Simulation summary

[r²SCAN-D4//PBE0-D3(BJ)] the gas-phase reaction SiH3(NiPr2) → SiH3 + NiPr2 (remark: not checked against measurements): bond dissociation enthalpy at 298 K = 330.0 kJ/mol
[LAK on r²SCAN geometries] carbon-doped Si3Ge (P-4m2) containing 7.5×10²⁰ cm⁻³ of substitutional C_Si (2.08% of that sublattice), ordered alloy, periodic array of neutral dopants, site beside 4 Si, at the undoped r2SCAN lattice, site symmetry -42m, no spin-orbit coupling (remark: not checked against measurements; another form is close in energy, and other methods may prefer it): energy of the conduction valley at 0.33 of the way from Γ to Z relative to the band edge (undoped host) = 0.156 eV, change on doping in the energy of the conduction valley at 0.33 of the way from Γ to Z relative to the band edge = 0.025 eV
[PBEsol (partly with r²SCAN force constants) + T-matrix and Boltzmann transport] rhombohedral indium gallium zinc oxide (ZnInGaO4) (R3m), oxygen monovacancy (V_O), direction-averaged, neutral defects on Zn1In3-coordinated oxygen sites of the ordered structure (remark: the same calculation in r2SCAN missed its lab check; the real, disordered material conducts heat much less well; a lower structure may have been missed; this charge state may not be the stable one): threshold defect concentration (lowering the lattice thermal conductivity at 300 K by 10%) = 1.1e+19 cm⁻³, threshold defect concentration (lowering the lattice thermal conductivity at 300 K by 50%) = 3.2e+20 cm⁻³
[scalar-relativistic Hartree-Fock] Cr–La pair (neutral atoms, isolated), ΔE = E_pair − ΣE_atom, lowest electronic state identified (remark: not checked against measurements): interaction energy (2.2 Å apart) = 2.374 eV
[r²SCAN+rVV10] (100)-oriented freestanding β-Ga2O3 (C2/m) film 6 cation layers thick, indices based on a 12.2 × 3.0 × 5.8 Å unit cell, bare surfaces (remark: not checked against measurements): surface energy (mean of both faces) = 0.89 J/m2, energy relative to the bulk β (C2/m) phase = 163.5 meV per cation, magnitude of the difference between its faces' vacuum levels = 0.00 eV
[ωB97M(2)//PBE0-D3(BJ)] gas-phase reaction SiHMe(OEt)2 + HF → SiHMeF(OEt) + EtOH (remark: not checked against measurements; the barrier from the reactants' complex may be much higher): activation enthalpy at 298 K (one step, from separated reactants) = 49.0 kJ/mol
[PBE0-D3(BJ)] gas-phase reaction BCl2(SH) → BCl2 + SH: B-S distance to the leaving ligand in the reactant = 1.787 Å, total Wiberg-Mayer bond order to the leaving ligand = 1.32, relaxed force constant of the bond that breaks = 344 N/m, Bader charge on the leaving ligand in the reactant = -0.55 e, electronic dissociation energy to unrelaxed fragments = 448 kJ/mol
[DFT (LDA)] wurtzite GaN with 8.33% In on the cation sublattice, stress-free, single Ga44In4N48 special quasirandom structure, lowest-barrier path found without constraints for polarization reversal in 48 formula units (remark: not checked against measurements): switching barrier = 119.6 meV per formula unit
[r²SCAN-D4//ωB97X-D3(BJ)] vapor-phase elimination of atomic O from ClO2F to give ClOF (remark: not checked against measurements): bond dissociation energy at 0 K = 3.37 eV
[r²SCAN + Boltzmann transport with a constant mean free path] CsCl-type LaAg (Pm-3m), r2SCAN structure (remark: this method missed its lab check; the lattice has imaginary phonons at 295 K in one or more functionals): apparent carrier density from the size of the mean Hall coefficient at 295 K = 4.44 ×10²² cm⁻³, Hall mobility at 295 K per nm of mean free path = 1.16 cm²/(V s)
[a collision-limit estimate on r²SCAN-D4//PBE0-D3(BJ)] gas-phase reaction ZrCl4(py) → ZrCl4 + pyridine, py: pyridine (remark: not checked against measurements): log10 of an upper bound on the high-pressure rate constant in s⁻¹ (200 °C) = 8.0, log10 of an upper bound on the high-pressure rate constant in s⁻¹ (300 °C) = 9.7, log10 of an upper bound on the high-pressure rate constant in s⁻¹ (400 °C) = 10.9
[PBEsol on rescaled r²SCAN geometries (VASP)] cubic ruthenium metal (Ru) (Fm-3m), Ag substituting for Ru at an intrinsic stacking fault (ISF) on (111) (remark: not checked against measurements; the reference site may not be converged): segregation energy (on the site nearest the fault plane, negative if bound) = 0.585 eV, segregation energy (on the lowest site near the fault, negative if bound) = -0.081 eV